Computed values

orthorhombic Mg$_{22}$Li$_2$N$_7$F$_{25}$ in Pmm2 by derived from HSE06, and from the study of self-trapping (r2SCAN+rVV10, with the carrier's self-interaction removed) → calculated band gap minus the self-trapped hole level depth 2.11 eV
triclinic KH$_2$S$_3$ in P1 by derived from HSE06, and from the study of self-trapping (r2SCAN+rVV10, with the carrier's self-interaction removed) → calculated band gap minus the self-trapped hole level depth 1.57 eV